DFT results

* a free-standing (10-10) film of 12 cation layers cut from α (corundum, R-3c) Al2O3, indexed on a 4.8 × 4.8 × 13.0 Å cell, with 2 × (3 O replaced by 2 N) on each face per 62 Å² cell: r2SCAN on r2SCAN+rVV10 geometries (remark: not checked against measurements) surface formation energy (mean of both faces, relative to the crystal and free NH3 and H2O at 0 K) 5.61 J/m2, formation energy relative to the bulk α (corundum, R-3c) phase and gas-phase NH3 and H2O at 0 K 898.5 meV per cation, energy of the substituted film plus released H2O minus that of the bare film plus consumed NH3, per 3 O replaced by 2 N 6.170 eV, absolute electrostatic potential energy difference between the vacuum regions on either side of the slab 0.00 eV
* unsupported 5-cation-layer Hf0.5Zr0.5O2 (211) slab cleaved from the antipolar Pbca phase, 10.0 × 5.2 × 5.1 Å cell setting, Hf/Zr ordered in alternate layers, substitutional NH on 4 O site(s) per 90 Å² of each surface: r2SCAN on r2SCAN+rVV10 geometries (remark: not checked against measurements) surface formation energy (mean of both faces, relative to the crystal and free NH3 and H2O at 0 K) 2.08 J/m2, energy with respect to the bulk monoclinic (P21/c) phase and isolated NH3 and H2O molecules at 0 K 626.0 meV per cation, parent-crystal ΔE vs. bulk monoclinic (P21/c) 40.9 meV per cation, E_sub per O replaced by NH (referenced to the clean slab, NH3 consumed, H2O formed, negative if favored) 1.086 eV
* platinum(223) [Fm-3m, #225], miscut from (111), without reconstruction: r2SCAN+rVV10 on rescaled PBEsol geometries (remark: not checked against measurements) surface formation energy 2.17 J/m2 [lab value: Pt (Fm-3m): mean surface energy 2.28 J/m² (at the melting point)]
* a free-standing (201) film of 8 cation layers cut from antipolar orthorhombic (Pbca) HfO2, indexed on a 10.0 × 5.2 × 5.0 Å cell, with 3 H2O taken up on each face per 74 Å² cell: LDA on r2SCAN+rVV10 geometries (remark: the same calculation in r2SCAN+rVV10 missed its lab check) surface formation energy (mean of both faces, relative to the crystal and free H2O at 0 K) 0.49 J/m2, average adsorption energy E_ads per H2O molecule, referenced to the clean slab (negative if favourable) -2.099 eV
* unsupported (001) slab of rutile TiO2 (space group P42/mnm) containing 10 cation layers, 2×2 cell of area 84 Å², 3 O added to each side in a peroxo configuration: LDA on r2SCAN+rVV10 geometries (remark: not checked against measurements) surface formation energy (mean of both faces, relative to the crystal and free O2 at 0 K) 1.54 J/m2, energy to add oxygen from O2 to the adsorbate-free film as peroxide, per added atom (negative if downhill) -0.080 eV, absolute electrostatic potential energy difference between the vacuum regions on either side of the slab 0.01 eV
* elemental rhodium [Fm-3m, #225], (5 3 -1) face, miscut from (110), without reconstruction: DFT (PBEsol) (remark: not checked against measurements) surface formation energy 3.00 J/m2
* unsupported (100) slab of rutile SnO2 (space group P42/mnm) containing 6 cation layers, each face: 2 O sites substituted by 2 F per site, 2×1 cell, 30 Å²: one-shot HSE06 on r2SCAN+rVV10 orbitals and geometries (remark: not checked against measurements) surface formation energy (mean of both faces, relative to the crystal and free HF and H2O at 0 K) -0.22 J/m2, E_rel (ref. bulk P42/mnm rutile + free HF + free H2O, T = 0 K) -69.4 meV per cation, reaction energy relative to the bare film per O replaced by 2 F, consuming HF and releasing H2O (negative if favorable) -1.483 eV, ionisation energy minus that of the adsorbate-free film (taken from the bulk valence band edge, mean of both sides) 1.45 eV
* nickel(221) [Fm-3m, #225], miscut from (111), without reconstruction: RPBE on rescaled PBEsol geometries (remark: not checked against measurements) surface formation energy 1.90 J/m2 [lab value: Ni (Fm-3m): mean surface energy 2.28 J/m² (solid-vapor surface)]
* free-standing (010) slab of polar orthorhombic (Pca21) ZrO2 with 6 cation layers, polar c axis, -3% in-plane biaxial strain, unpassivated: LDA on r2SCAN+rVV10 geometries (remark: not checked against measurements; it may have no barrier to the lower form; only metastable) surface formation energy (mean of both faces, relative to the equally strained crystal) 2.16 J/m2, energy relative to the unstrained bulk monoclinic (P21/c) phase 632.6 meV per cation, absolute electrostatic potential energy difference between the vacuum regions on either side of the slab 0.03 eV
* cobalt metal(20-23) [P63/mmc, #194], non-reconstructed, misoriented from (10-11), terraces capped by a narrowly spaced plane pair, energetically preferred edge termination at the PBEsol level, its lowest-coordination site being Co with 7 nearest neighbors: r2SCAN+rVV10 on rescaled PBEsol geometries (remark: not checked against measurements; a single point with large forces left, so relaxing it would change the energy) surface formation energy 2.94 J/m2 [lab value: Co (phase not stated): mean surface energy 2.282 J/m² (high temperature, printed temperature unit doubtful)]
* free-standing (110) slab of zinc blende (F-43m) ZnO, 10 cation layers thick, planes indexed in a 4.5 × 4.5 × 4.5 Å lattice, (2×2) surface mesh, loading of 3 HF/58 Å² on each face: PBEsol on r2SCAN+rVV10 geometries (remark: not checked against measurements) surface formation energy (mean of both faces, relative to the crystal and free HF at 0 K) -0.22 J/m2, ΔE vs. bulk WZ (P63mc) + free HF at 0 K -27.0 meV per cation, bulk energy of the source polymorph relative to wurtzite (P63mc) 13.9 meV per cation, average adsorption energy E_ads per HF molecule, referenced to the clean slab (negative if favourable) -1.532 eV
* a free-standing (110) film of 10 cation layers cut from zinc blende (F-43m) GaN, indexed on a 4.5 × 4.5 × 4.5 Å cell, 2×2 cell, with 3 HF taken up on each face per 57 Å² cell: r2SCAN+rVV10 (remark: not checked against measurements) surface formation energy (mean of both faces, relative to the crystal and free HF at 0 K) -0.01 J/m2, ΔE vs. bulk WZ (P63mc) + free HF at 0 K 11.8 meV per cation, bulk energy of the source polymorph relative to wurtzite (P63mc) 13.6 meV per cation, average adsorption energy E_ads per HF molecule, referenced to the clean slab (negative if favourable) -2.704 eV
* unsupported (111) thin film of fluorite-structured CeO2 (Fm-3m) with 5 cation layers, 3 HF(ads) per side per cell, cell area 51 Å²: r2SCAN on r2SCAN+rVV10 geometries (remark: not checked against measurements) surface formation energy (mean of both faces, relative to the crystal and free HF at 0 K) -0.34 J/m2, film energy relative to the bulk cubic (fluorite, Fm-3m) phase and free HF molecules at 0 K -109.7 meV per cation, average adsorption energy E_ads per HF molecule, referenced to the clean slab (negative if favourable) -1.260 eV
* unsupported (101) slab of rutile GeO2 (space group P42/mnm) containing 6 cation layers, each face: 2 O sites substituted by 2 F per site, 2×1 cell, 46 Å²: PBEsol on r2SCAN+rVV10 geometries (remark: not checked against measurements) surface formation energy (mean of both faces, relative to the crystal and free HF and H2O at 0 K) 0.61 J/m2, E_rel (ref. bulk P42/mnm rutile + free HF + free H2O, T = 0 K) 146.2 meV per cation, reaction energy relative to the bare film per O replaced by 2 F, consuming HF and releasing H2O (negative if favorable) -1.446 eV, absolute electrostatic potential energy difference between the vacuum regions on either side of the slab 0.00 eV
* iridium [Fm-3m, #225], (7 7 -1) face, miscut from (110), without reconstruction: r2SCAN+rVV10 on rescaled PBEsol geometries (remark: not checked against measurements; run without spin, though a magnetic state lies lower) surface formation energy 3.45 J/m2
* unsupported (0001) film of hexagonal (P-3m1) La2O3, 4 cation layers thick, each face with 3 O swapped for NH per 53 Å² cell, 2 × 2 lateral supercell, indexing cell 3.9 × 3.9 × 6.1 Å: LDA on r2SCAN+rVV10 geometries (remark: not checked against measurements) surface formation energy (mean of both faces, relative to the crystal and free NH3 and H2O at 0 K) 2.46 J/m2, energy relative to the bulk hexagonal (P-3m1) phase and free NH3 and H2O at 0 K 1024.9 meV per cation, E_sub per O replaced by NH (referenced to the clean slab, NH3 consumed, H2O formed, negative if favored) 1.659 eV